Calculations on rocksalt manganese monoxide (space group #225) with DFT-HSE06 yield a long-wavelength transverse optical (TO) phonon frequency of 247 cm^-1. When it is measured, the zone-centre TO phonon is 262 cm⁻¹ (main resonance of two-oscillator fit, IR reflectivity oscillator fit).
With DFT (LDA), we obtain for zircon-type LuVO4 (space group I41/amd) (remark: the highest polar mode's) a long-wavelength transverse optical (TO) phonon frequency of 846 cm^-1.